First-principles data

When Pb4S2SeTe (space group I-42m) is calculated with SCAN (remark: doubtful: it includes the strain energy of another functional's geometry), the heat of formation is -0.32 eV/atom.